4H-carborundum, (Mg$_{Si}$ + H$_{i}$) complex, 4H polytype, charge 0, spin 1/2, on the quasi-cubic site of Si, about C1 symmetry, nucleus: Si with 4 C at 1.86 to 1.91 Å, 1.87 Å from the atom with the most spin
functional: PBEsol on HSE06 geometries
remark: the isotropic part lacks core polarization
²⁹Si Fermi contact term: 14.0 MHz
silicon-29 dipolar hyperfine coupling constant (A∥ − A$_{iso}$)/2: -0.01 MHz

sinoite (disilicon dinitride oxide), Ti$_{Si}$, charge -1, spin 1/2, about C1 symmetry, nucleus: Si with 1 O at 1.64 Å and 3 N at 1.67 to 1.75 Å, 2.99 Å from the atom with the most spin
functional: PBEsol on HSE06 geometries
remark: the isotropic part lacks core polarization
²⁹Si Fermi contact term: -28.9 MHz
silicon-29 dipolar hyperfine coupling constant (A∥ − A$_{iso}$)/2: -1.07 MHz

α-quartz silicon dioxide (P3$_{2}$21), (F$_{O}$ + Ge$_{Si}$) complex, charge 0, spin 1/2, about C1 symmetry, nucleus: Si with 4 O at 1.61 to 1.62 Å, 2.98 Å from the atom with the most spin
functional: hybrid DFT (HSE06)
remark: the isotropic part lacks core polarization
²⁹Si Fermi contact term: 4.47 MHz
silicon-29 dipolar hyperfine coupling constant (A∥ − A$_{iso}$)/2: 0.44 MHz

elemental silicon (Si), (Al$_{Si}$ + Co$_{i}$) complex, charge 0, spin 1, about C3v symmetry, nucleus: Si with 4 Si at 2.35 to 2.36 Å, 4.48 Å from the atom with the most spin, mean of 6 alike
functional: r2SCAN on HSE06 geometries
remark: the isotropic part lacks core polarization
²⁹Si Fermi contact term: -5.58 MHz
silicon-29 dipolar hyperfine coupling constant (A∥ − A$_{iso}$)/2: -0.71 MHz

zinc-blende SiGe (F-43m), interstitial Fe, an ordered alloy, charge +1, spin 3/2, about C3v symmetry, nucleus: Si with 4 Ge at 2.38 to 2.44 Å and 1 Fe at 2.50 Å, 2.5 Å from the atom with the most spin
functional: DD-PBE0 on HSE06 geometries
remark: the isotropic part lacks core polarization
²⁹Si Fermi contact term: 4.27 MHz
silicon-29 dipolar hyperfine coupling constant (A∥ − A$_{iso}$)/2: 1.03 MHz

β-trisilicon tetranitride, (Si$_{N}$ + O$_{i}$) complex, charge 0, spin 1/2, on the N site with 3 Si at a mean 1.74 Å, about C1 symmetry, nucleus: Si with 4 N at 1.71 to 1.74 Å, 3.44 Å from the atom with the most spin
functional: hybrid DFT (HSE06)
remark: this charge is never the stable one; the isotropic part lacks core polarization
²⁹Si Fermi contact term: -5.55 MHz
silicon-29 dipolar hyperfine coupling constant (A∥ − A$_{iso}$)/2: -0.40 MHz